Calculated properties

Formula, Symmetry, Case, Theory, Remark, Result
CS5Sc5, C2/m, -, r²SCAN, -, formation enthalpy -1.96 eV per atom
Hf6MnSn2, P-62m, -, r²SCAN, -, Hf 5d PDOS at EF (states/eV/Hf atom) 0.74; Mn 3d PDOS at EF (states/eV/Mn atom) 0.47; Sn 5s PDOS at EF (states/eV/Sn atom) 0.006; Sn 5p PDOS at EF (states/eV/Sn atom) 0.19
BaLuN7Si4, P63mc, -, r²SCAN, -, conduction-band effective mass 0.49 mₑ
artroeite (AlF3H2O2Pb), -, -, r2SCAN+rVV10, -, elastic stiffness constant C45 7.1 GPa; elastic stiffness constant C46 0.9 GPa; elastic stiffness constant C56 1.9 GPa
GeO4V, Cmmm, -, HSE06, -, maximum absolute site-projected moment within V spheres 0.79 μB
K2O4SnTi, Pmmn, -, r²SCAN, -, minimum titanium–oxygen bond distance d_min 1.79 Å; minimum tin–oxygen bond distance d_min 2.05 Å; minimum potassium–oxygen bond distance d_min 2.77 Å
Ag12Au3Ga, P4/mmm, -, r²SCAN, -, bare conduction-electron plasma energy Ep 7.27 eV; plasmonic figure of merit −ε′/ε″ at 633 nm 3.6; solar-weighted absorptance of an optically thick sample 13 %; VLT (10 nm film) 47 %; spectral width of the hyperbolic regime 0.00 eV; average interband dielectric loss factor ε″ over the 800–2500 nm band 27
C6H12Cl4N2O2Sn, P-1, -, r2SCAN+rVV10, -, average Bader volume of N 16.7 Å^3; average Bader volume of H 5.2 Å^3; average Bader volume of Sn 12.9 Å^3; average Bader volume of C 8.0 Å^3; average Bader volume of O 15.2 Å^3; average Bader volume of Cl 32.9 Å^3
Fr3O8V3, P-3m1, -, r2SCAN+U, -, theoretical electronic band gap 1.42 eV
Ba2F11Mn2Y, P32, -, r2SCAN+U, -, electron effective mass mn* (density of states) 0.43 mₑ; conduction band effective density of states Nc at 300 K 7e+18 cm^-3; energy separation to the next conduction band of the same spin 0.53 eV; exchange splitting between the conduction band minima of the two spin channels 0.04 eV; valence-band density-of-states effective mass 12 mₑ; valence band effective density of states Nv at 300 K 1.1e+21 cm^-3
Pd6SSn2, P-62m, -, r²SCAN, -, "CIE 1976 lightness 79; colour parameter a* -1; CIELAB b* (+ yellow, − blue) 5; CIE 1976 a,b chroma 5"
Ta2VO6, P-31m, -, r2SCAN+U, "Some of its fitted couplings may be false, so none of these values can be relied on", average spin moment per V atom including induced moments 3 μB
CdCuF6K2, P4/mmm, -, r²SCAN, -, minimum copper–fluorine bond distance d_min 1.93 Å; minimum cadmium–fluorine bond distance d_min 2.18 Å; minimum potassium–fluorine bond distance d_min 2.91 Å
InN2SY4, P-6m2, -, r²SCAN, -, In-site Vzz -30.4 ×10²¹ V/m²; In-site field-gradient asymmetry parameter 0.00; size of the In NMR quadrupolar coupling CQ 568 MHz; position of the highest-frequency peak in the indium NQR spectrum 94.7 MHz; N-site Vzz 0.19 ×10²¹ V/m²; N-site field-gradient asymmetry parameter 0.00
HfZn8, I4/mmm, -, r²SCAN, -, "CIE 1976 lightness 84; colour parameter a* 1; CIELAB b* (+ yellow, − blue) -1; CIE 1976 a,b chroma 2"
In3RhSc3Sn2, P-62m, -, r²SCAN, -, C_abs/V of a small sphere in water (400–700 nm) 9.5 μm²/μm³; C_abs/V of a small sphere in water (700–1350 nm) 3.8 μm²/μm³
Cs4KPu3O12, Immm, -, HSE06, -, theoretical electronic band gap 2.15 eV
Ir3La2MgSn4, P-4m2, -, r²SCAN, -, size of the Mg NMR quadrupolar coupling CQ 0.958 MHz; position of the highest-frequency peak in the magnesium NQR spectrum 0.287 MHz
Sc6Ir5Al, Immm, 193Ir Mössbauer spectrum, r²SCAN, -, average isomer shift relative to Ir metal 1.28 mm/s
C22H22N2O6, P-1, -, r2SCAN+rVV10, -, mean atomic volume 8.9 Å³/atom
CuNiTe3Zr, C2/m, -, r²SCAN, -, formation enthalpy -0.57 eV per atom
HoSe2Tl, R-3m, -, r2SCAN+rVV10, -, hole effective mass in the ab plane 0.46 mₑ; mh* along c 0.16 mₑ
CoGe4PdY2, Amm2, -, r²SCAN, -, "plasma energy ħω_p 4.35 eV; Fermi-surface rms average of vF 5.90 ×10⁵ m/s; λ × ρ0 16.0 ×10⁻¹⁶ Ω m²; lowest free-carrier plasma energy 2.77 eV; ωp,max 5.02 eV; resistivity scaling figure of merit ρλ for the best axis 12.0 ×10⁻¹⁶ Ω m²"
Ba2NiRh, R3m, -, r2SCAN+rVV10, -, minimum nickel–rhodium bond distance d_min 2.46 Å; minimum barium–nickel bond distance d_min 3.19 Å; minimum barium–rhodium bond distance d_min 3.19 Å